Simulation summary

With HSE06 on r2SCAN geometries, we obtain for an In atom (neighbours O at 2.13, 2.15, 2.18, 2.18 and 2.36 Å; H at 1.94 Å; nearest metal In at 3.28 Å; 1.94 Å from the defect) at an O vacancy holding one H (charge +1; as H on metal; the missing O was bonded to 4 In; nearest metals In at 2.0 Å, In at 2.1 Å, In at 2.4 Å, In at 2.4 Å and In at 3.7 Å) in non-crystalline In2O3 (remark: such values missed their lab check, which had only other elements; a learned potential made the glass) a C_Q(¹¹⁵In) of -130 MHz and an asymmetry parameter η of the electric field gradient tensor of 0.47. Calculations on an In atom (bonded to 6 O at 2.08 to 2.27 Å) in amorphous In-Ga-O with In:Ga = 2:1 (defect-free quenched configuration #2) with LAK on r2SCAN geometries (remark: such values missed their lab check, which had only other elements; a learned potential made the glass) yield a C_Q(¹¹⁵In) of -191 MHz. With LAK on r2SCAN geometries, we obtain for an In atom (bonded to 6 O; 3.99 Å from the defect) at an O vacancy holding one H (charge +1; as H on metal; the missing O was bonded to 4 In; nearest metals In at 2.2 Å, In at 2.3 Å, In at 2.5 Å, In at 2.7 Å and Zn at 2.9 Å) in amorphous In-Zn oxide (In:Zn = 5:1) (remark: such values missed their lab check, which had only other elements; a learned potential made the glass) a C_Q(¹¹⁵In) of -102 MHz. Calculations on an In atom (with a share of the trapped electrons; neighbours O at 2.06, 2.09 and 2.24 Å; nearest metal Ga at 2.66 Å; 3.84 Å from the defect) at an O vacancy holding one H (charge -1; as H on metal; the missing O was bonded to 2 In and 1 Ga; nearest metals Ga at 1.7 Å, In at 2.1 Å, Zn at 2.7 Å, In at 3.4 Å and Zn at 3.5 Å) in amorphous indium gallium zinc oxide with an atomic ratio of In:Ga:Zn = 4:2:3 with LAK on r2SCAN geometries (remark: such values missed their lab check, which had only other elements; a learned potential made the glass; it may ionize in a larger cell; metals trap two of the electrons, and in HSE06 such forms are almost never as stable as charge +1; includes a lasting rearrangement of the glass; the sign means little, as η is near 1) yield a C_Q(¹¹⁵In) of -294 MHz and an asymmetry parameter η of the electric field gradient tensor of 0.85.